Co1 Cu1 Ti1 (P4/nmm, no. 129) / r²SCAN (remark: doubtful: it includes the strain energy of another functional's geometry) / relative energy vs. the Cmcm polymorph 3.63 meV per atom
Ca1 Zn1 (Pm-3m, no. 221) / GGA-PBEsol (remark: doubtful) / relative energy vs. the Cmcm polymorph 18.22 meV per atom
CePt (R-3m) / PET-OMat-S (machine-learned potential) / relative energy vs. the Cmcm polymorph 678.8 meV per atom
CsCl-type YPd / RPA@r2SCAN / relative energy vs. the Cmcm polymorph 25.76 meV per atom
Cs3 F1 H2 (P-3m1, no. 164) / r2SCAN+D3(BJ) / relative energy vs. the Cmcm polymorph -2.41 meV per atom
ScSi2 (I4/mmm) / PET-OMat-S (machine-learned potential) / relative energy vs. the Cmcm polymorph 226.3 meV per atom
Fe1 Hf2 Si1 (Amm2, no. 38) / TM (remark: doubtful: it includes the strain energy of another functional's geometry) / relative energy vs. the Cmcm polymorph 43.07 meV per atom
NaCl-type YC / RPA@r2SCAN / relative energy vs. the Cmcm polymorph -131.3 meV per atom
matlockite-type PbFBr / PET-MAD-S 1.6 (machine-learned potential) (remark: doubtful: it includes the strain energy of another functional's geometry) / relative energy vs. the Cmcm polymorph -60.74 meV per atom
Cu1 O2 (P4_2/mnm, no. 136) / LDA (VWN) (remark: doubtful: it includes the strain energy of another functional's geometry) / relative energy vs. the Cmcm polymorph -70.59 meV per atom
Br1 I1 (P6_3/mmc, no. 194) / LDA (remark: doubtful: it includes the strain energy of another functional's geometry) / relative energy vs. the Cmcm polymorph 379.4 meV per atom
rock-salt SnSe (Fm-3m, no. 225), rock-salt (B1) input geometry / LDA (remark: doubtful: it includes the strain energy of another functional's geometry) / relative energy vs. the Cmcm polymorph -10.29 meV per atom
C1 V3 (Pmmn, no. 59) / optB88-vdW (remark: doubtful: it includes the strain energy of another functional's geometry) / relative energy vs. the Cmcm polymorph 32.02 meV per atom